{"formula": "Si2S3O", "sg": "C2", "xc": "DFT (PBEsol)", "ε_s": 7.0}
{"formula": "Cs₂SrPb₂Se₄", "sg": "C2/m", "case": "(001) in-plane biaxial strain of -1.5%, no out-of-plane cell relaxation", "xc": "DFT (PBEsol)", "remark": "doubtful", "ε_s": 12.0}
{"formula": "Rb₂PtS₂", "sg": "Immm", "xc": "r2SCAN meta-GGA", "ε_s": 8.2}
{"formula": "Ba₂SrCl₆", "sg": "P6̄2m", "case": "+1.5% shear, axes [11̄00] and [0001]", "xc": "DFT (PBEsol)", "ε_s": 10.2}
{"formula": "SrCaZrPbO₆", "sg": "R3", "case": "+1.6% strain applied along the [11̄00] axis", "xc": "DFT (PBEsol)", "ε_s": 22.8}
{"formula": "KVOBr₃Cl", "sg": "P1", "case": "-0.75% (001) biaxial strain", "xc": "DFT (PBEsol)", "remark": "doubtful", "ε_s": 8.9}
{"formula": "Ac₂SH₄", "sg": "R3̄m", "xc": "DFT (PBEsol)", "ε_s": 13.4}
{"formula": "CsAgMgTe₂", "sg": "I4̄m2", "case": "+1.5% strain applied along the [100] axis", "xc": "DFT (PBEsol)", "ε_s": 10.8}
{"formula": "AgF₂H", "sg": "P6₃/mmc", "xc": "r2SCAN meta-GGA", "ε_s": 10.8}
{"formula": "LiCdPSe4", "sg": "I-4", "xc": "DFT (PBEsol)", "ε_s": 9.6}
{"formula": "4H-SiC", "sg": "P63mc", "xc": "DFT (PBEsol)", "ε_s": 10.6, "lab value": "static permittivity = 9.7 (4H, 300 K)"}
{"formula": "CaAlSiO₄F", "sg": "C2/c", "xc": "DFT (PBEsol)", "ε_s": 9.9}
{"formula": "GaAlN2", "sg": "R3m", "xc": "DFT (PBEsol)", "ε_s": 9.4}
{"formula": "Cs₃RbPd₂H₈", "sg": "P4̄", "xc": "r2SCAN meta-GGA", "ε_s": 5.8}
{"formula": "SrMgO₂", "sg": "P4/nmm", "xc": "DFT (PBEsol)", "ε_s": 21.8}
{"formula": "Li2Ga2Se3Te", "sg": "C2", "case": "+2% biaxial strain in the (010) plane", "xc": "DFT (PBEsol)", "ε_s": 9.4}
{"formula": "RbAgAu₂Se₂", "sg": "C2/m", "xc": "r2SCAN meta-GGA", "ε_s": 8.7}
{"formula": "La₂Sc₃In₂N₇", "sg": "R3m", "case": "using the Y₂Sc₃In₂N₇ cell parameters", "xc": "r2SCAN meta-GGA", "remark": "doubtful", "ε_s": 58.3}
{"formula": "Mg₂Cd₂BeSe₅", "sg": "Imm2", "xc": "DFT (PBEsol)", "ε_s": 9.1}
{"formula": "Li2Zn2AsP", "sg": "Cm", "case": "+2.4% uniaxial strain along [100], other dimensions held", "xc": "DFT (PBEsol)", "remark": "doubtful", "ε_s": 22.8}
{"formula": "Ba₄As₂HBr", "sg": "R3̄m", "xc": "r2SCAN meta-GGA", "ε_s": 18.2}
{"formula": "Ga₂SiS", "sg": "I4̄2d", "case": "+1% strain applied along the [100] axis", "xc": "r2SCAN meta-GGA", "ε_s": 14.0}
{"formula": "NaS", "sg": "P1̄", "xc": "DFT (PBEsol)", "ε_s": 7.0}
{"formula": "BiGaSeO₆", "sg": "P312", "xc": "DFT (PBEsol)", "ε_s": 28.0}